{"compound": "AuCaZn3", "space_group": "I4mm", "method": "r2SCAN", "E_form [eV per atom]": -0.41}
{"compound": "Al2InZr", "space_group": "I-4m2", "method": "r2SCAN", "E_form [eV per atom]": -0.41}